tetragonal Fe$_{3}$Co$_{2}$Ni (space group No. 123) / DFT (LDA) / density of states within about 0.2 eV of the Fermi energy: 1.091 states/eV per atom / spin polarization near E$_{F}$: -74.59 % / highest spin magnetic moment among all atomic sites: 2.704 μB
1T-NbTe$_{2}$ (space group No. 164) / rev-vdW-DF2 / density of states within about 0.2 eV of the Fermi energy: 0.713 states/eV per atom / average v$_{F}$: 4.157 10⁵ m/s / shear modulus (VRH average): 24.46 GPa / polycrystalline Young's modulus (Hill): 60.12 GPa / stiffness matrix element C11: 104.5 GPa / stiffness matrix element C12: 24.49 GPa
orthorhombic VWN$_{2}$ (space group No. 44), uniaxially strained by -2% along [100] / r²SCAN+rVV10 / density of states within about 0.2 eV of the Fermi energy: 0.491 states/eV per atom / average v$_{F}$: 4.185 10⁵ m/s
orthorhombic Co$_{2}$CS (space group No. 31), -0.5% isotropic strain within the (010) plane / DFT (LDA) / density of states within about 0.2 eV of the Fermi energy: 0.758 states/eV per atom